DFT results

| compound | space group | case | functional | vacuum work function [eV] |
|---|---|---|---|---|
| (100) ordered PdGe0.5Si0.5 surface | Pmn2_1 | film 5.2 angstroms in thickness | rev-vdW-DF2 | 4.76 |
| (110) ZrTiCN surface | P4/mmm | film 9.0 angstroms in thickness | PBEsol | 3.20 |